cubic ordered Ba0.75Sr0.25Cl2 in Pm-3m, cubic by HSE (remark: doubtful: it includes the strain energy of another functional's geometry) => mixing energy relative to SrCl2 and BaCl2 in the Fm-3m structure 5.501 meV atom⁻¹